According to rev-vdW-DF2, the surface reaction [Ru(CH3C(O)CHC(CH2)O)(acac)]_ad → [Ru(acac)]_ad + [CH3C(O)CHC(CH2)O]_ad on the (10-15) facet of Ru (acac: acetylacetonate) (remark: this method missed its lab check) has an activation barrier from the adsorbed reactant of 1.06 eV.